First-principles data

The (11-20) surface of NiCo2Si6 [P-3m1] (3.8 Å film) was studied in r²SCAN, where its density of states within about 0.2 eV of the Fermi level equals 0.475 states/eV per atom.

a (110)-oriented Ga1 Li2 P1 Te1 surface [P4/mmm] (thickness t = 5.1 Å) was studied in GGA-PBE, where its density of states within about 0.2 eV of the Fermi level equals 0.529 states/eV per atom.

A two-dimensional (2D) nanosheet of Nb1 S1 Se1 [P3m1] (2 ML) was studied in DFT-LDA, where its density of states within about 0.2 eV of the Fermi level equals 0.627 states/eV per atom.

a (0001)-oriented Pt2 Sn3 surface [P6₃/mmc] (thickness t = 13.0 Å) was studied in GGA-PBEsol, where its density of states within about 0.2 eV of the Fermi level equals 0.430 states/eV per atom.

a (001)-oriented Hf1 N2 Zr1 surface [Pmmn] (thickness t = 11.0 Å) was studied in r²SCAN, where its density of states within about 0.2 eV of the Fermi level equals 0.332 states/eV per atom.

A two-dimensional (2D) nanosheet of Pb2 S3 Se3 Sn2 [C2/m] (1 monolayer) was studied in rVV10, where its density of states within about 0.2 eV of the Fermi level equals 0.574 states/eV per atom.

Within r²SCAN, the (11-20) surface of Ba2N [R-3m] (5.9 Å film) is found to have a density of states within about 0.2 eV of the Fermi level of 0.542 states/eV per atom.

Within GGA-PBEsol, a (10-10)-oriented Fe1 Ni1 surface [R-3m] (thickness t = 4.3 Å) is found to have a density of states within about 0.2 eV of the Fermi level of 1.113 states/eV per atom, a spin polarisation near the Fermi level of -68.36 % and a largest spin moment on one atom of 2.790 μB.

Within r²SCAN, MgAg2 [Cmcm] is found to have a density of states within about 0.2 eV of the Fermi level of 0.306 states/eV per atom.

The (001) surface of Mn [Fm-3m] (13.8 Å film) was studied in r²SCAN (remark: doubtful), where its density of states within about 0.2 eV of the Fermi level equals 1.451 states/eV per atom.

Within revPBE, the (010) surface of Mo3Al [Immm] (4.4 Å film) is found to have a density of states within about 0.2 eV of the Fermi level of 1.151 states/eV per atom.

The (110) surface of Fe2PtPd [Pmmm] (6.5 Å film) was studied in GGA-PBE, where its density of states within about 0.2 eV of the Fermi level equals 0.852 states/eV per atom, its spin polarisation near the Fermi level equals -65.88 % and its largest spin moment on one atom equals 3.035 μB.

Within GGA-PBEsol, a (111)-oriented L12 ScPd₃ surface (thickness t = 4.6 Å) is found to have a density of states within about 0.2 eV of the Fermi level of 0.612 states/eV per atom.

Within GGA-PBE, a (100)-oriented B1 C1 Ti2 surface [P2₁/m] (thickness t = 13.1 Å) is found to have a density of states within about 0.2 eV of the Fermi level of 0.293 states/eV per atom.

Within GGA-PBE, a (11-20)-oriented Al1 Cu1 surface [R-3m] (thickness t = 7.0 Å) is found to have a density of states within about 0.2 eV of the Fermi level of 0.331 states/eV per atom.

Within revPBE, a (101)-oriented As2 Fe2 K1 surface [I4/mmm] (thickness t = 3.6 Å) is found to have a density of states within about 0.2 eV of the Fermi level of 0.618 states/eV per atom, a spin polarisation near the Fermi level of -74.11 % and a largest spin moment on one atom of 2.144 μB.

a (001)-oriented Mg1 Pb1 surface [Pmma] (thickness t = 5.3 Å) was studied in GGA-PBE, where its density of states within about 0.2 eV of the Fermi level equals 0.499 states/eV per atom.

a (100)-oriented La1 Ni2 P2 surface [I4/mmm] (thickness t = 8.0 Å) was studied in GGA-PBE, where its density of states within about 0.2 eV of the Fermi level equals 0.736 states/eV per atom.

Within GGA-PBE, a (11-20)-oriented hcp Al surface [P6₃/mmc] (thickness t = 7.1 Å) (remark: doubtful) is found to have a density of states within about 0.2 eV of the Fermi level of 0.509 states/eV per atom.

Within vdW-DF-cx, the (001) surface of AgAl3 [C2/m] (9.9 Å film) (remark: doubtful) is found to have a density of states within about 0.2 eV of the Fermi level of 0.364 states/eV per atom.

MoP2 [Cmc21] was studied in GGA-PBE, where its density of states within about 0.2 eV of the Fermi level equals 0.174 states/eV per atom.

omega-Ti was studied in RPBE, where its density of states within about 0.2 eV of the Fermi level equals 0.982 states/eV per atom and its mean Fermi velocity equals 2.035 10⁵ m/s.

ThAg2 [P6/mmm] was studied in DFT-LDA (remark: doubtful), where its density of states within about 0.2 eV of the Fermi level equals 0.579 states/eV per atom.

Within DFT-LDA, a (0001)-oriented hexagonal NbSi₂ surface (thickness t = 10.9 Å) is found to have a density of states within about 0.2 eV of the Fermi level of 0.760 states/eV per atom.